DFT results

When hexagonal Tc2NiBe3 in P63/mmc is calculated with r2SCAN, the heat of formation is -0.40 eV per atom.

We ran PBE on cubic NaCu3O4 in Pm-3n and found that its heat of formation is -0.75 eV per atom.

When Au3I2Cl in Cmme is calculated with rev-vdW-DF2, the net magnetic moment μ is 0.00 μB per atom.

When orthorhombic MnO in Cmc21 (transition: Néel) is calculated with PBE force theorem, the Weiss constant θ from force-theorem J_ij is -1832 K, the magnon bandwidth from the magnetic force theorem is 157 meV and the spin-wave velocity c from force-theorem calculations is 36.1 km s⁻¹. In the lab, MnO (fcc, Fm-3m) shows a Curie-Weiss temperature of -610 K.

When triclinic Rb3NiO2(CO3) in P-1 is calculated with r²SCAN+U, the volumetric mass density is 3.61 g cm⁻³ and the energy relative to the most stable decomposition products is 41 meV atom⁻¹.

When SnICl in Pnma is calculated with r²SCAN+rVV10, the heat of formation is -0.85 eV per atom.

When cubic Rb3TaSe4 in I-43m is calculated with PBE, the volumetric mass density is 4.13 g cm⁻³, the energy relative to the most stable decomposition products is -180 meV atom⁻¹ and the E_coh per atom is 3.74 eV per atom.

We ran r2SCAN on tetragonal BeMoO4 in I-4 and found that its volume per atom is 19.1 Å^3/atom.